r²SCAN run on reduced-density amorphous InGaZnO4 (ρ = 4.75 g cm⁻³), 13 O atoms (those within 4 Å of the defect) at interstitial H (charge -1; as H on metal; nearest metals Ga at 1.6 Å, In at 2.9 Å, Zn at 2.9 Å, In at 3.1 Å and Zn at 3.1 Å) (remark: not checked against measurements; a learned potential made the glass; the structure isn't a minimum in HSE06; usually not the lowest form at this charge; includes a lasting rearrangement of the glass; without the cell's charged background, about 0.2 eV higher per unit of positive charge) finished: mean initial-state O 1s binding-energy shift (relative to the same atoms without the defect) = -0.12 eV
r²SCAN run on amorphous oxide with a metal composition of In:Ga:Zn = 1:2:1, 13 non-hydroxyl O atoms (those within 4 Å of the defect) at interstitial H (charge +1; as a hydroxyl; nearest metals Ga at 2.4 Å, Ga at 2.4 Å, Ga at 2.7 Å, Ga at 2.8 Å and Ga at 3.2 Å) (remark: not checked against measurements; a learned potential made the glass; includes a lasting rearrangement of the glass; without the cell's charged background, about 0.2 eV higher per unit of positive charge) finished: mean initial-state O 1s binding-energy shift (relative to the same atoms without the defect) = 0.05 eV
PBEsol on HSE06 geometries run on Al2O3/SiO2/Si(001), model's 7 O atoms bonded to one Al and one Si in the amorphous SiO2 on the channel's lower face in a stack (remark: atoms' shifts narrowly missed their lab check; one small model of the interface; includes this model's interface dipole) finished: mean initial-state O 1s binding-energy shift (relative to the mean line inside the amorphous SiO2 on the channel's upper face) = -1.01 eV, lowest initial-state O 1s binding-energy shift (relative to the mean line inside the amorphous SiO2 on the channel's upper face) = -1.35 eV, highest initial-state O 1s binding-energy shift (relative to the mean line inside the amorphous SiO2 on the channel's upper face) = -0.54 eV
r²SCAN run on amorphous indium-zinc oxide (1:3 In:Zn), 13 O atoms (those within 4 Å of the defect) at interstitial H (charge -1; as H on metal; nearest metals Zn at 1.6 Å, Zn at 1.9 Å, In at 2.9 Å, Zn at 3.0 Å and Zn at 3.0 Å) (remark: not checked against measurements; a learned potential made the glass; usually not the lowest form at this charge; without the cell's charged background, about 0.2 eV higher per unit of positive charge) finished: mean initial-state O 1s binding-energy shift (relative to the same atoms without the defect) = -0.04 eV
r²SCAN run on amorphous oxide with a metal composition of In:Ga:Zn = 1:3:6, 11 non-hydroxyl O atoms (those within 4 Å of the defect) at interstitial H (charge -1; as a hydroxyl; nearest metals Zn at 2.4 Å, Zn at 2.4 Å, In at 2.6 Å, Zn at 2.7 Å and Zn at 2.7 Å) (remark: not checked against measurements; a learned potential made the glass; metals trap two of the electrons, and in HSE06 such forms are almost never as stable as charge +1; without the cell's charged background, about 0.2 eV higher per unit of positive charge) finished: mean initial-state O 1s binding-energy shift (relative to the same atoms without the defect) = -0.14 eV
r²SCAN run on amorphous oxide with a metal composition of In:Ga:Zn = 5:1:6, 11 O atoms (those within 4 Å of the defect) at an O vacancy (charge 0; the missing O was bonded to 3 In and 1 Zn; nearest metals In at 1.5 Å, Zn at 1.8 Å, In at 2.3 Å, In at 2.9 Å and Zn at 3.3 Å) (remark: not checked against measurements; a learned potential made the glass) finished: mean initial-state O 1s binding-energy shift (relative to the same atoms without the defect) = 0.07 eV
r²SCAN run on amorphous Ga2O3, 12 O atoms (those within 4 Å of the defect) at an O vacancy (charge +2; the missing O was bonded to 4 Ga; nearest metals Ga at 2.1 Å, Ga at 2.2 Å, Ga at 2.3 Å, Ga at 2.4 Å and Ga at 3.3 Å) (remark: not checked against measurements; a learned potential made the glass; without the cell's charged background, about 0.2 eV higher per unit of positive charge) finished: mean initial-state O 1s binding-energy shift (relative to the same atoms without the defect) = 0.33 eV
r²SCAN run on amorphous indium-gallium oxide (1:5 In:Ga), 12 non-hydroxyl O atoms (those within 4 Å of the defect) at interstitial H (charge +1; as a hydroxyl; nearest metals Ga at 2.4 Å, Ga at 2.5 Å, In at 2.5 Å, Ga at 2.8 Å and Ga at 2.9 Å) (remark: not checked against measurements; a learned potential made the glass; without the cell's charged background, about 0.2 eV higher per unit of positive charge) finished: mean initial-state O 1s binding-energy shift (relative to the same atoms without the defect) = 0.22 eV
r²SCAN run on amorphous oxide with a metal composition of In:Ga:Zn = 4:2:3, 12 O atoms (those within 4 Å of the defect) at an O vacancy (charge +2; the missing O was bonded to 2 In, 1 Ga and 1 Zn; nearest metals Ga at 2.0 Å, In at 2.1 Å, In at 2.5 Å, Zn at 2.6 Å and Zn at 3.2 Å) (remark: not checked against measurements; a learned potential made the glass; without the cell's charged background, about 0.2 eV higher per unit of positive charge) finished: mean initial-state O 1s binding-energy shift (relative to the same atoms without the defect) = 0.21 eV
r²SCAN run on amorphous oxide with a metal composition of In:Ga:Zn = 2:1:1, 10 non-hydroxyl O atoms (those within 4 Å of the defect) at interstitial H (charge -1; as a hydroxyl; nearest metals Zn at 2.4 Å, Ga at 2.9 Å, In at 2.9 Å, In at 2.9 Å and In at 3.0 Å) (remark: not checked against measurements; a learned potential made the glass; it may ionize in a larger cell; metals trap two of the electrons, and in HSE06 such forms are almost never as stable as charge +1; without the cell's charged background, about 0.2 eV higher per unit of positive charge) finished: mean initial-state O 1s binding-energy shift (relative to the same atoms without the defect) = -0.23 eV
PBEsol on HSE06 geometries run on amorphous SiO2 with an amorphous Hf0.5Zr0.5O2 overlayer, model's 17 O atoms bonded to two Hf and one Zr in the amorphous Hf0.5Zr0.5O2 in a stack (remark: atoms' shifts narrowly missed their lab check; one small model of the interface) finished: mean initial-state O 1s binding-energy shift (relative to the mean line inside the amorphous Hf0.5Zr0.5O2) = -0.09 eV, lowest initial-state O 1s binding-energy shift (relative to the mean line inside the amorphous Hf0.5Zr0.5O2) = -0.41 eV, highest initial-state O 1s binding-energy shift (relative to the mean line inside the amorphous Hf0.5Zr0.5O2) = 0.42 eV
PBEsol on HSE06 geometries run on HfO2 on In-terminated InP(001), model's 9 O atoms bonded to two Hf and one In in the amorphous HfO2 in a stack (remark: atoms' shifts narrowly missed their lab check; one small model of the interface) finished: mean initial-state O 1s binding-energy shift (relative to the mean line inside the amorphous HfO2) = 0.13 eV, lowest initial-state O 1s binding-energy shift (relative to the mean line inside the amorphous HfO2) = -0.14 eV, highest initial-state O 1s binding-energy shift (relative to the mean line inside the amorphous HfO2) = 0.35 eV
r²SCAN run on amorphous indium-gallium oxide (1:2 In:Ga), 13 non-hydroxyl O atoms (those within 4 Å of the defect) at interstitial H (charge -1; as a hydroxyl; nearest metals Ga at 2.5 Å, In at 2.6 Å, Ga at 2.7 Å, In at 2.7 Å and In at 3.5 Å) (remark: not checked against measurements; a learned potential made the glass; metals trap two of the electrons, and in HSE06 such forms are almost never as stable as charge +1; includes a lasting rearrangement of the glass; without the cell's charged background, about 0.2 eV higher per unit of positive charge) finished: mean initial-state O 1s binding-energy shift (relative to the same atoms without the defect) = -0.04 eV
r²SCAN run on amorphous oxide with a metal composition of In:Ga:Zn = 3:1:1, 11 O atoms (those within 4 Å of the defect) at interstitial H (charge -1; as H on metal; nearest metals In at 1.8 Å, Ga at 1.9 Å, In at 2.8 Å, In at 3.0 Å and In at 3.2 Å) (remark: not checked against measurements; a learned potential made the glass; usually not the lowest form at this charge; without the cell's charged background, about 0.2 eV higher per unit of positive charge) finished: mean initial-state O 1s binding-energy shift (relative to the same atoms without the defect) = -0.16 eV
r²SCAN run on amorphous gallium-zinc oxide (1:5 Ga:Zn), 11 O atoms (those within 4 Å of the defect) at an O vacancy holding one H (charge -1; as H on metal; the missing O was bonded to 1 Ga and 3 Zn; nearest metals Zn at 1.4 Å, Zn at 1.9 Å, Zn at 2.0 Å, Ga at 2.3 Å and Zn at 3.3 Å) (remark: not checked against measurements; a learned potential made the glass; it may ionize in a larger cell; metals trap two of the electrons, and in HSE06 such forms are almost never as stable as charge +1; without the cell's charged background, about 0.2 eV higher per unit of positive charge) finished: mean initial-state O 1s binding-energy shift (relative to the same atoms without the defect) = -0.14 eV
PBEsol on HSE06 geometries run on Al2O3 on Si(001), model's 8 O atoms bonded to one Al and one Si in the amorphous Al2O3 in a stack (remark: atoms' shifts narrowly missed their lab check; one small model of the interface) finished: mean initial-state O 1s binding-energy shift (relative to the mean line inside the amorphous Al2O3) = -0.33 eV, lowest initial-state O 1s binding-energy shift (relative to the mean line inside the amorphous Al2O3) = -0.55 eV, highest initial-state O 1s binding-energy shift (relative to the mean line inside the amorphous Al2O3) = -0.17 eV
r²SCAN run on amorphous In-Ga oxide (In:Ga = 3:1), 11 non-hydroxyl O atoms (those within 4 Å of the defect) at interstitial H (charge +1; as a hydroxyl; nearest metals In at 2.4 Å, Ga at 2.7 Å, In at 2.7 Å, In at 2.8 Å and In at 2.9 Å) (remark: not checked against measurements; a learned potential made the glass; without the cell's charged background, about 0.2 eV higher per unit of positive charge) finished: mean initial-state O 1s binding-energy shift (relative to the same atoms without the defect) = 0.15 eV
r²SCAN run on amorphous oxide with a metal composition of In:Ga:Zn = 2:3:1, 11 non-hydroxyl O atoms (those within 4 Å of the defect) at interstitial H (charge -1; as a hydroxyl; nearest metals Ga at 2.5 Å, Ga at 2.6 Å, Ga at 2.6 Å, In at 2.9 Å and In at 2.9 Å) (remark: not checked against measurements; a learned potential made the glass; it may ionize in a larger cell; metals trap two of the electrons, and in HSE06 such forms are almost never as stable as charge +1; without the cell's charged background, about 0.2 eV higher per unit of positive charge) finished: mean initial-state O 1s binding-energy shift (relative to the same atoms without the defect) = -0.13 eV
r²SCAN run on amorphous indium-zinc oxide (5:1 In:Zn), 14 O atoms (those within 4 Å of the defect) at an O vacancy holding one H (charge +1; as H on metal; the missing O was bonded to 3 In and 1 Zn; nearest metals In at 2.0 Å, Zn at 2.5 Å, In at 2.6 Å, In at 2.8 Å and In at 3.0 Å) (remark: not checked against measurements; a learned potential made the glass; without the cell's charged background, about 0.2 eV higher per unit of positive charge) finished: mean initial-state O 1s binding-energy shift (relative to the same atoms without the defect) = 0.19 eV
PBEsol on HSE06 geometries run on amorphous La2O3 on amorphous SiO2, model's 52 O atoms bonded to two Si in the amorphous SiO2 in a stack (remark: atoms' shifts narrowly missed their lab check; one small model of the interface; includes this model's interface dipole) finished: mean initial-state O 1s binding-energy shift (relative to the mean line inside the amorphous La2O3) = 1.63 eV, lowest initial-state O 1s binding-energy shift (relative to the mean line inside the amorphous La2O3) = 1.20 eV, highest initial-state O 1s binding-energy shift (relative to the mean line inside the amorphous La2O3) = 2.03 eV
r²SCAN run on amorphous oxide with a metal composition of In:Ga:Zn = 3:1:2, 12 non-hydroxyl O atoms (those within 4 Å of the defect) at interstitial H (charge -1; as a hydroxyl; nearest metals Zn at 2.3 Å, Ga at 2.4 Å, Zn at 2.7 Å, In at 2.8 Å and Ga at 2.8 Å) (remark: not checked against measurements; a learned potential made the glass; it may ionize in a larger cell; metals trap two of the electrons, and in HSE06 such forms are almost never as stable as charge +1; includes a lasting rearrangement of the glass; without the cell's charged background, about 0.2 eV higher per unit of positive charge) finished: mean initial-state O 1s binding-energy shift (relative to the same atoms without the defect) = 0.07 eV
r²SCAN run on amorphous oxide with a metal composition of In:Ga:Zn = 5:1:3, 11 non-hydroxyl O atoms (those within 4 Å of the defect) at interstitial H (charge -1; as a hydroxyl; nearest metals Ga at 2.4 Å, In at 2.4 Å, In at 2.7 Å, Ga at 2.9 Å and In at 2.9 Å) (remark: not checked against measurements; a learned potential made the glass; the structure isn't a minimum in HSE06; metals trap two of the electrons, and in HSE06 such forms are almost never as stable as charge +1; includes a lasting rearrangement of the glass; without the cell's charged background, about 0.2 eV higher per unit of positive charge) finished: mean initial-state O 1s binding-energy shift (relative to the same atoms without the defect) = -0.06 eV
r²SCAN run on amorphous indium-zinc oxide (1:5 In:Zn), 11 O atoms (those within 4 Å of the defect) at interstitial H (charge -1; as H on metal; nearest metals Zn at 1.7 Å, Zn at 1.9 Å, In at 2.5 Å, Zn at 2.6 Å and Zn at 2.7 Å) (remark: not checked against measurements; a learned potential made the glass; usually not the lowest form at this charge; without the cell's charged background, about 0.2 eV higher per unit of positive charge) finished: mean initial-state O 1s binding-energy shift (relative to the same atoms without the defect) = 0.04 eV
r²SCAN run on amorphous oxide with a metal composition of In:Ga:Zn = 2:2:1, 11 non-hydroxyl O atoms (those within 4 Å of the defect) at interstitial H (charge -1; as a hydroxyl; nearest metals Zn at 2.4 Å, Ga at 2.5 Å, In at 2.5 Å, In at 3.0 Å and Ga at 3.2 Å) (remark: not checked against measurements; a learned potential made the glass; it may ionize in a larger cell; metals trap two of the electrons, and in HSE06 such forms are almost never as stable as charge +1; without the cell's charged background, about 0.2 eV higher per unit of positive charge) finished: mean initial-state O 1s binding-energy shift (relative to the same atoms without the defect) = -0.11 eV
PBEsol on HSE06 geometries run on Hf0.5Zr0.5O2/SiO2/Si(001), model's 3 O atoms bonded to one Si and one Zr in the amorphous SiO2 on the channel's upper face in a stack (remark: atoms' shifts narrowly missed their lab check; one small model of the interface) finished: mean initial-state O 1s binding-energy shift (relative to the mean line inside the amorphous SiO2 on the channel's upper face) = -0.59 eV, lowest initial-state O 1s binding-energy shift (relative to the mean line inside the amorphous SiO2 on the channel's upper face) = -0.94 eV, highest initial-state O 1s binding-energy shift (relative to the mean line inside the amorphous SiO2 on the channel's upper face) = -0.40 eV
r²SCAN run on amorphous gallium-zinc oxide (2:1 Ga:Zn), 11 O atoms (those within 4 Å of the defect) at interstitial H (charge -1; as H on metal; nearest metals Ga at 1.6 Å, Ga at 1.9 Å, Ga at 2.6 Å, Zn at 2.7 Å and Zn at 3.2 Å) (remark: not checked against measurements; a learned potential made the glass; usually not the lowest form at this charge; without the cell's charged background, about 0.2 eV higher per unit of positive charge) finished: mean initial-state O 1s binding-energy shift (relative to the same atoms without the defect) = -0.02 eV
r²SCAN run on amorphous oxide with a metal composition of In:Ga:Zn = 10:1:1, 13 O atoms (those within 4 Å of the defect) at an O vacancy (charge 0; the missing O was bonded to 2 In and 1 Ga; nearest metals Ga at 1.8 Å, In at 2.1 Å, In at 2.6 Å, In at 3.1 Å and In at 3.2 Å) (remark: not checked against measurements; a learned potential made the glass; it may ionize in a larger cell) finished: mean initial-state O 1s binding-energy shift (relative to the same atoms without the defect) = 0.07 eV
r²SCAN run on amorphous oxide with a metal composition of In:Ga:Zn = 1:3:2, 18 non-hydroxyl O atoms (those within 4 Å of the defect) at an O vacancy holding two H (charge +2; as one H on metal and a hydroxyl; the missing O was bonded to 2 Ga and 1 Zn; nearest metals Ga at 1.7 Å, Zn at 1.9 Å, Ga at 2.5 Å, Ga at 3.1 Å and In at 3.5 Å) (remark: not checked against measurements; a learned potential made the glass; without the cell's charged background, about 0.2 eV higher per unit of positive charge) finished: mean initial-state O 1s binding-energy shift (relative to the same atoms without the defect) = 0.11 eV
PBEsol on HSE06 geometries run on SiO2-covered Si(001) (model #3), model's 68 O atoms bonded to two Si in the amorphous SiO2 in a stack (remark: atoms' shifts narrowly missed their lab check; one small model of the interface) finished: mean initial-state O 1s binding-energy shift (relative to the mean line inside the amorphous SiO2) = 0.04 eV, lowest initial-state O 1s binding-energy shift (relative to the mean line inside the amorphous SiO2) = -0.26 eV, highest initial-state O 1s binding-energy shift (relative to the mean line inside the amorphous SiO2) = 0.37 eV
r²SCAN run on amorphous oxide with a metal composition of In:Ga:Zn = 2:1:2, 11 non-hydroxyl O atoms (those within 4 Å of the defect) at interstitial H (charge -1; as a hydroxyl; nearest metals In at 2.6 Å, Zn at 2.7 Å, In at 2.7 Å, In at 2.7 Å and In at 2.8 Å) (remark: not checked against measurements; a learned potential made the glass; it may ionize in a larger cell; metals trap two of the electrons, and in HSE06 such forms are almost never as stable as charge +1; includes a lasting rearrangement of the glass; without the cell's charged background, about 0.2 eV higher per unit of positive charge) finished: mean initial-state O 1s binding-energy shift (relative to the same atoms without the defect) = -0.05 eV
r²SCAN run on amorphous indium-gallium oxide (1:1 In:Ga), 12 O atoms (those within 4 Å of the defect) at an O vacancy (charge +2; the missing O was bonded to 1 In and 2 Ga; nearest metals Ga at 2.3 Å, Ga at 2.3 Å, Ga at 2.6 Å, Ga at 2.8 Å and In at 3.1 Å) (remark: not checked against measurements; a learned potential made the glass; without the cell's charged background, about 0.2 eV higher per unit of positive charge) finished: mean initial-state O 1s binding-energy shift (relative to the same atoms without the defect) = 0.20 eV
PBEsol on r²SCAN geometries run on monoclinic HfO2(010) between Mo(110) electrodes, model's 5 O atoms bonded to two Hf and one Mo in the monoclinic HfO2(010) in a stack (remark: atoms' shifts narrowly missed their lab check; one small model of the interface; the shift's zero is unsure by a few tenths of an eV) finished: mean initial-state O 1s binding-energy shift (relative to the mean line 3 to 5.5 Å from the metal in the monoclinic HfO2(010)) = -0.08 eV, lowest initial-state O 1s binding-energy shift (relative to the mean line 3 to 5.5 Å from the metal in the monoclinic HfO2(010)) = -0.27 eV, highest initial-state O 1s binding-energy shift (relative to the mean line 3 to 5.5 Å from the metal in the monoclinic HfO2(010)) = 0.18 eV